DFT results

an O vacancy near the interface of amorphous SiO2 on amorphous InGaZnO4 (model 2), 0.5 Å into the amorphous InGaZnO4 from interface 2, total charge 0, reaction: among the atoms of the O vacancy + H2, a step that breaks In-Si, Zn-O and H-H and forms In-O, In-O, In-O, In-H, Zn-O, Zn-O and Si-H by RPBE + transition-state theory with a kT/h prefactor (remark: one path at one site in one model; a more direct path may be much lower; not checked against measurements) → log10 of the zero-point-corrected forward rate per second (at 125 °C) -2.8, log10 of the zero-point-corrected forward rate per second (at 400 °C) 3.8, log10 of the zero-point-corrected reverse rate per second (at 125 °C) -13.9, log10 of the zero-point-corrected reverse rate per second (at 400 °C) -2.7
Re(0001) with a terrace F density of 1.0 per nm², etch step *ReF3 + *F → ReF4(g) (the Re is an adatom, and takes F from the terrace), 1.05 nm² cell by rev-vdW-DF2//r2SCAN+rVV10 (remark: not checked against measurements) → reaction energy (to the adsorbed products, before desorption) 0.48 eV, reaction energy (to the adsorbed product in its lowest form found) 0.37 eV